Simulation summary

Hf-substituted wurtzite Al0.67Sc0.33N (cation-site fraction 12.5%) with compensating cation vacancies (cation-site fraction 4.17%), unstressed single-domain crystal, disorder represented by a single Al24Sc16Hf6N48 quasirandom cell
functional: LDA
remark: not checked against measurements; functionals disagree widely
stress-form piezoelectric constant (e33): 4.32 C m⁻²

Co_Si at the (112)[1-10] STGB in C11b MoSi2, GB solute coverage = 1.22 atoms nm⁻²
functional: r2SCAN
remark: the functionals differ on the solute's moment
magnetic moment of the Co impurity: 1.24 Bohr magnetons